DFT results

Hg₃SeTe₃Zn (No. 25) was studied in GAM, where its frequency of the lowest Γ-point optical mode (negative values denote imaginary frequencies) equals 16.96 cm⁻¹.
Within DFT-HSE06, kotulskite (palladium monotelluride) (+1% equibiaxial strain in (0001)) is found to have a frequency of the lowest Γ-point optical mode (negative values denote imaginary frequencies) of 69.21 cm⁻¹.